Computed values

crystal  symmetry  functional  calculated largest gap near E_F [eV]  calculated energy gap between occupied and unoccupied states [eV]  expt.
SrTiO3  Pm  DFT-PBEsol  1.823  1.823  SrTiO3 (perovskite): band gap 3.2 eV (n-type anode, band-gap light photon energy)